[r2SCAN meta-GGA] InGaZnO4 in a low-density amorphous state at 5.53 g/cm³, Zn atom (bonded to 5 O and 1 H; to 5 O without the defect; 2.04 Å from the defect) at interstitial H (charge -1; as H on metal; nearest metals Zn at 1.6 Å, Zn at 2.0 Å, Zn at 2.6 Å, Ga at 3.1 Å and Ga at 3.2 Å) (remark: such values missed their lab check; a learned potential made the glass; usually not the lowest form at this charge): C_Q(⁶⁷Zn) = 15.5 MHz, quadrupolar asymmetry = 0.59